Crystal  Space group  Case  Theory  Volume per atom [Å³ per atom]
Ti4CN3  C2/m  +2.25% biaxial strain in the (001) plane  MACE-MPA-0 (machine-learned potential)  10.0